Calculated properties

With r2SCAN+rVV10//rev-vdW-DF2, we obtain for solid AlCe(OtBu)7 (molecular crystal, space group R3, 1 formula unit per primitive cell) (remark: the same calculation in rev-vdW-DF2 missed its lab check on differences between like compounds) a static sublimation energy (no vibrations) of 154.1 kJ/mol and a sublimation enthalpy at 298 K of 151.7 kJ/mol.
With r2SCAN+rVV10//rev-vdW-DF2, we obtain for solid Fe(C14H14O) (C14H14O has SMILES CC(CC([O-])=C1C=CC=C1)c1cc[cH-]c1) (P212121 molecular crystal, primitive cell of 4 formula units) (remark: the same calculation in rev-vdW-DF2 missed its lab check on differences between like compounds) a static sublimation energy (no vibrations) of 122.6 kJ/mol and a sublimation enthalpy at 298 K of 116.7 kJ/mol.
With rev-vdW-DF2, we obtain for solid Se2Cl2 (molecular crystal, space group P21/c, 4 formula units per primitive cell) (remark: this method missed its lab check on differences between like compounds; the crystal's bond lengths may be wrong, to judge by measurements; this functional's sublimation energies depend on the pseudopotentials) a static sublimation energy (no vibrations) of 76.4 kJ/mol, a sublimation enthalpy at 298 K of 71.6 kJ/mol, an energy to separate the crystal into unrelaxed molecules of 83.0 kJ/mol and an energy change of a free molecule on relaxing from its shape in the crystal of -6.6 kJ/mol.
Calculations on solid Tl(acac) (molecular crystal, space group Iba2, 4 formula units per primitive cell) with PBE0-D4//rev-vdW-DF2 (remark: the same calculation in rev-vdW-DF2 missed its lab check on differences between like compounds; the molecule's bonding changes as it leaves the crystal) yield a static sublimation energy (no vibrations) of 113.3 kJ/mol, a sublimation enthalpy at 298 K of 108.4 kJ/mol and a D4 dispersion part of the static sublimation energy of 93.5 kJ/mol.
With r2SCAN-D4//rev-vdW-DF2, we obtain for the sublimation Ce2(OtBu)8(s) → Ce2(OtBu)8(g) (molecular crystal, space group P21/c, 2 formula units per primitive cell) (remark: the same calculation in rev-vdW-DF2 missed its lab check on differences between like compounds) a static sublimation energy (no vibrations) of 143.0 kJ/mol, a sublimation enthalpy at 298 K of 140.4 kJ/mol and a D4 dispersion part of the static sublimation energy of 108.1 kJ/mol.
Calculations on solid Mo(iPr-amd)(C3H7N)Cl3 (C3H7N has SMILES CC(C)[N-2]) (molecular crystal, P21/c, Z = 8 per primitive cell, hypothetical packing taken from the W analogue, ordered model of a disordered structure) with PBE0-D4//rev-vdW-DF2 (remark: the same calculation in rev-vdW-DF2 missed its lab check on differences between like compounds) yield a static sublimation energy (no vibrations) of 118.4 kJ/mol, a sublimation enthalpy at 298 K (estimated as the static energy minus 2RT) of 113.4 kJ/mol and a D4 dispersion part of the static sublimation energy of 106.7 kJ/mol.
Calculations on solid Bi(C5H9O)3 (C5H9O has SMILES CC(C)=CC[O-]) (molecules joined by long bonds, space group P21/c, 4 formula units per primitive cell) with r2SCAN-D4//rev-vdW-DF2 (remark: the same calculation in rev-vdW-DF2 missed its lab check on differences between like compounds; the crystal's bond lengths may be wrong, to judge by measurements) yield a static sublimation energy (no vibrations) of 177.1 kJ/mol, a sublimation enthalpy at 298 K (estimated as the static energy minus 2RT) of 172.1 kJ/mol and a D4 dispersion part of the static sublimation energy of 74.2 kJ/mol.
Calculations on solid Mn(C11H21Si2)2 (C11H21Si2 has SMILES C[Si](C)(C)c1cc[c-]([Si](C)(C)C)c1) (crystalline molecular solid, P21/c symmetry, primitive-cell Z = 4) with r2SCAN+rVV10//rev-vdW-DF2 (remark: the same calculation in rev-vdW-DF2 missed its lab check on differences between like compounds) yield a static sublimation energy (no vibrations) of 144.5 kJ/mol and a sublimation enthalpy at 298 K (estimated as the static energy minus 2RT) of 139.6 kJ/mol.
Calculations on solid Al3Dy(Me)12 (molecular crystal, space group P21/c, 8 formula units per primitive cell) with r2SCAN+rVV10//rev-vdW-DF2 (remark: the same calculation in rev-vdW-DF2 missed its lab check on differences between like compounds) yield a static sublimation energy (no vibrations) of 121.0 kJ/mol and a sublimation enthalpy at 298 K (estimated as the static energy minus 2RT) of 116.1 kJ/mol.
With r2SCAN+rVV10//rev-vdW-DF2, we obtain for solid Mn(C5H4I)(CO)3 (C5H4I has SMILES Ic1cc[cH-]c1) (P212121 molecular crystal, primitive cell of 4 formula units) (remark: the same calculation in rev-vdW-DF2 missed its lab check on differences between like compounds) a static sublimation energy (no vibrations) of 99.8 kJ/mol and a sublimation enthalpy at 298 K of 94.6 kJ/mol.
Calculations on solid Hg(SiMe3)2 (molecular crystal, space group Ccce, 4 formula units per primitive cell) with PBE0-D4//rev-vdW-DF2 (remark: the same calculation in rev-vdW-DF2 missed its lab check on differences between like compounds) yield a static sublimation energy (no vibrations) of 87.6 kJ/mol, a sublimation enthalpy at 298 K of 83.2 kJ/mol and a D4 dispersion part of the static sublimation energy of 93.3 kJ/mol.
Calculations on solid Mn(C10H27Si3)(C9H21Si2) (C10H27Si3 has SMILES C[Si](C)(C)[C-]([Si](C)(C)C)[Si](C)(C)C, C9H21Si2 has SMILES C[Si](C)(C)C=C[CH-][Si](C)(C)C) (crystalline molecular solid, P-1 symmetry, primitive-cell Z = 2) with PBE0-D4//rev-vdW-DF2 (remark: the same calculation in rev-vdW-DF2 missed its lab check on differences between like compounds) yield a static sublimation energy (no vibrations) of 120.0 kJ/mol, a sublimation enthalpy at 298 K of 117.0 kJ/mol and a D4 dispersion part of the static sublimation energy of 145.2 kJ/mol.
Calculations on solid Cr(C7H9O2)3 (C7H9O2 has SMILES CC(=O)C1=C([O-])CCC1) (molecular crystal, space group P21/c, 4 formula units per primitive cell, hypothetical packing copied from the Al analogue) with PBE0-D4//rev-vdW-DF2 (remark: the same calculation in rev-vdW-DF2 missed its lab check on differences between like compounds) yield a static sublimation energy (no vibrations) of 168.1 kJ/mol, a sublimation enthalpy at 298 K (estimated as the static energy minus 2RT) of 163.1 kJ/mol and a D4 dispersion part of the static sublimation energy of 180.5 kJ/mol.
Calculations on the Be₄(NO₃)₆O crystal (P3 molecular crystal, primitive cell of 3 formula units) with PBE0-D4//rev-vdW-DF2 (remark: the same calculation in rev-vdW-DF2 missed its lab check on differences between like compounds) yield a static sublimation energy (no vibrations) of 106.4 kJ/mol, a sublimation enthalpy at 298 K of 101.6 kJ/mol and a D4 dispersion part of the static sublimation energy of 112.3 kJ/mol.
With r2SCAN+rVV10//rev-vdW-DF2, we obtain for the sublimation reaction 2 CdBr₂(s) → Cd₂Br₄(g) (layered P63mc structure, 2 f.u. per primitive cell) (remark: the same calculation in rev-vdW-DF2 missed its lab check on differences between like compounds) a static sublimation energy (no vibrations) of 264.0 kJ/mol and a sublimation enthalpy at 298 K of 259.3 kJ/mol.
With r2SCAN+rVV10//rev-vdW-DF2, we obtain for solid Ta(C2H6NO)(NMe2)4 (C2H6NO has SMILES CN(C)[O-]) (molecular crystal, space group Pca21, 8 formula units per primitive cell) (remark: the same calculation in rev-vdW-DF2 missed its lab check on differences between like compounds) a static sublimation energy (no vibrations) of 108.4 kJ/mol and a sublimation enthalpy at 298 K (estimated as the static energy minus 2RT) of 103.4 kJ/mol.
With rev-vdW-DF2, we obtain for solid Fe(C8H9O2)2 (C8H9O2 has SMILES CCOC([O-])=C1C=CC=C1) (crystalline molecular solid, P21/c symmetry, primitive-cell Z = 4) (remark: this method missed its lab check on differences between like compounds; this functional's sublimation energies depend on the pseudopotentials) a static sublimation energy (no vibrations) of 126.6 kJ/mol, a sublimation enthalpy at 298 K (estimated as the static energy minus 2RT) of 121.7 kJ/mol, an energy to separate the crystal into unrelaxed molecules of 133.1 kJ/mol and an energy change of a free molecule on relaxing from its shape in the crystal of -6.4 kJ/mol.
With r2SCAN+rVV10//rev-vdW-DF2, we obtain for solid Cr(C12H13)2 (C12H13 has SMILES Cc1cc2c(C)ccc(C)[c-]2c1) (crystalline molecular solid, P21/c symmetry, primitive-cell Z = 6) (remark: the same calculation in rev-vdW-DF2 missed its lab check on differences between like compounds) a static sublimation energy (no vibrations) of 133.5 kJ/mol and a sublimation enthalpy at 298 K (estimated as the static energy minus 2RT) of 128.6 kJ/mol.
Calculations on the sublimation 1/3 Na3(C7H18NSi)3(s) → NaC7H18NSi(g) (C7H18NSi has SMILES CC(C)(C)[N-][Si](C)(C)C) (molecular crystal, P-1, Z = 2 (primitive cell), ordered model of the disordered structure) with r2SCAN+rVV10//rev-vdW-DF2 (remark: the same calculation in rev-vdW-DF2 missed its lab check on differences between like compounds) yield a static sublimation energy (no vibrations) of 169.3 kJ/mol and a sublimation enthalpy at 298 K (estimated as the static energy minus 2RT) of 164.3 kJ/mol.
Calculations on solid V(C8H7F3NO2)3 (C8H7F3NO2 has SMILES Cc1nc(C=C([O-])C(F)(F)F)oc1C) (molecular crystal, space group P21/c, 4 formula units per primitive cell) with rev-vdW-DF2 (remark: this method missed its lab check on differences between like compounds; this functional's sublimation energies depend on the pseudopotentials) yield a static sublimation energy (no vibrations) of 169.0 kJ/mol, a sublimation enthalpy at 298 K (estimated as the static energy minus 2RT) of 164.1 kJ/mol, an energy to separate the crystal into unrelaxed molecules of 177.9 kJ/mol and an energy change of a free molecule on relaxing from its shape in the crystal of -8.9 kJ/mol.
Calculations on the sublimation 1/2 In2(C4H7O3)2(Me)4(s) → InC6H13O3(g) (C4H7O3 has SMILES COC(=O)C(C)[O-]) (molecular crystal, space group P1, 1 formula unit per primitive cell) with r2SCAN+rVV10//rev-vdW-DF2 (remark: the same calculation in rev-vdW-DF2 missed its lab check on differences between like compounds) yield a static sublimation energy (no vibrations) of 144.5 kJ/mol and a sublimation enthalpy at 298 K of 138.7 kJ/mol.